amorphous Ga-Zn oxide (Ga:Zn = 1:5), 12 non-hydroxyl O atoms (those within 4 Å of the defect) at interstitial H (charge -1; as a hydroxyl; nearest metals Zn at 2.5 Å, Zn at 2.5 Å, Zn at 2.8 Å, Zn at 2.9 Å and Ga at 3.0 Å) by r2SCAN (remark: not checked against measurements; a learned potential made the glass; metals trap two of the electrons, and in HSE06 such forms are almost never as stable as charge +1; includes a lasting rearrangement of the glass; without the cell's charged background, about 0.2 eV higher per unit of positive charge) => mean initial-state O 1s binding-energy shift (relative to the same atoms without the defect) 0.14 eV
interstitial O near the interface of Al2O3 on cation-terminated In0.5Ga0.5As(001), 6.0 Å into the In0.5Ga0.5As from interface 2, the lower cation-terminated (001) face of In0.5Ga0.5As against Al2O3, bonded to 1 As + 1 Ga + 1 In at charge +2, bonded to 2 Ga + 2 In at charge -2 by HISS (remark: one site in one model; shallow levels aren't counted; its depth differs with its charge) => stable charge with the Fermi level at the VBM of In0.5Ga0.5As 2 e, stable charge with the Fermi level at the CBM of In0.5Ga0.5As 0.00 e
tetragonal O₃SrTi (I4/mcm, tetragonal), aluminum substituting for titanium neighboring an oxygen monovacancy, charge +2, spin 1/2, on the O site with 4 Sr and 2 Ti at a mean 2.49 Å, about C1 symmetry, nucleus: Sr with 11 O at 2.64 to 2.80 Å, 2.67 Å from the atom with the most spin by HSE06 (remark: some of the distortion may be the host's own; the isotropic part lacks core polarization) => principal ⁸⁷Sr hyperfine value (smallest in size) 5.32 MHz, principal ⁸⁷Sr hyperfine value (middle in size) 5.93 MHz, principal ⁸⁷Sr hyperfine value (largest in size) 6.92 MHz
the aqueous cleavage of the Nb-N bond of NbO(OH)2-NHNbO(OH)2 (a cluster model of the oxidised surface of a nitride of Nb) by F⁻, 3 further explicit waters, etchant at 1 mol/L, a path on which the metal first binds the new group by ωB97M-V/SMD//B3LYP-D4 (remark: this method missed its lab check; the change with temperature is unreliable; the metal has fewer neighbors than in many solids, so may react far more easily than its film; the metal may hold too few waters; ωB97M-V's barriers on metals are below measured ones; forms with a further bridge, which can be much lower, were left out) => Gibbs energy barrier at 80 °C (largest rise from the reactants or any minimum reached first) 24.0 kJ/mol, log10 of the Eyring rate per bond in s⁻¹ (80 °C, 1 mol/L of etchant) 9.3
dissociation of adsorbed Al(hfac)(CH₃) into adsorbed Al(CH₃) and adsorbed hfac on Rh(100), hfac: hexafluoroacetylacetonate by r²SCAN+rVV10//rev-vdW-DF2 (remark: this method puts whole depositions too far uphill) => reaction energy (each species adsorbed separately) 0.64 eV
amorphous HfO2 with 6.7 F per nm², surface Hf atom (bonded to 3 O and 3 F, and to Cl of the adsorbate; 2.7 Å below the adsorbate-free surface's top heavy atom) beside intact adsorbed AlCl3, coverage 0.84 per nm² by HSE06 ΔSCF on r²SCAN+rVV10 geometries (remark: its lab check passed, but had no case like this; one small patch, and a learned potential made the glass; the surface is metastable, as it has a lower form; less sure for a transition metal in a compound) => core-level Hf 4f7/2 binding-energy shift (relative to the substrate's own line) 0.82 eV
gas-phase dissociative ionization e⁻ + NbCl5(NCMe) → NbCl5 + MeCN⁺ + 2 e⁻, NCMe: acetonitrile by B2GP-PLYP-D3(BJ)//ωB97X-D3(BJ) (remark: not checked against measurements) => thermochemical threshold energy at 0 K 12.88 eV
pristine TiN (100) facet, Cl atom (bonded to Mo) of intact adsorbed MoOCl4, coverage 0.86 per nm² by r²SCAN ΔSCF on r²SCAN+rVV10 geometries (remark: not checked against measurements; partly dissociated, with a bond stretched by over 18%; may be in another magnetic state; a charge-transfer final state, so the main line may lie higher; may include a change of magnetic state) => core-level Cl 2p3/2 binding-energy shift (relative to Cl bonded to Mo in gaseous MoOCl4, after adding the adsorbate-free surface's work function) -6.25 eV, final-state (screening) part of the Cl 2p3/2 shift (relative to Cl bonded to Mo in gaseous MoOCl4, after adding the adsorbate-free surface's work function) -2.45 eV
gaseous WO2Br, name: bromodioxotungsten by binary-encounter-Bethe (BEB) theory on G0W0 levels//ωB97X-D3(BJ) (remark: not checked against measurements) => total electron-impact ionization cross section at 10 eV 0.00634 Å², total electron-impact ionization cross section at 12 eV 0.155 Å², total electron-impact ionization cross section at 15 eV 1.42 Å², total electron-impact ionization cross section at 20 eV 4.08 Å², total electron-impact ionization cross section at 30 eV 7.55 Å², total electron-impact ionization cross section at 50 eV 10.5 Å²
Pca2_1 Hf₀.₅Zr₀.₅O₂ (010) slab in vacuum (6 cation layers), polar axis c, Hf and Zr in alternate planes, 2×1 cell, bare, doped with 1 Sr for Hf and 1 O vacancy per 53 Å² cell, dopants in the outermost cation layer by one-shot HSE06 on r²SCAN+rVV10 orbitals and geometries (remark: the same calculation in r2SCAN+rVV10 missed its lab check; includes a lasting rearrangement of the host with the dopants in the middle; includes a rearrangement of a face with the dopants in the middle) => segregation energy from the film's middle (negative if favorable) -1.092 eV per Sr
α-cristobalite SiO2(101) with 4.9 single silanols per nm², band of the Hf-Cl stretch of Cl bonded to Hf (one mode per cell) at the reacting site after the step O-HfCl3* + H2 → O-HfHCl2* + HCl (earlier: HfCl4 binds at O-H and loses Cl as HCl), 1.6 nm² cell by r²SCAN+rVV10 (remark: not checked against measurements; the product may have lower forms) => infrared intensity (per cell, field normal to the surface) 37 km/mol
aqueous equilibrium [WO₃(OH)]⁻ + C₇H₆O₃ ⇌ [WO₂(C₇H₄O₃)(OH)(H₂O)]⁻, ligand, in any protonation state: salicylate by ωB97M-V/SMD//B3LYP-D4 with no outer waters (remark: not checked against measurements, and ωB97M-V/SMD's mean absolute error on binding constants is 9.3 log units) => log10 of the equilibrium constant at 25 °C 1.9, standard Gibbs energy of reaction at 25 °C -11.0 kJ/mol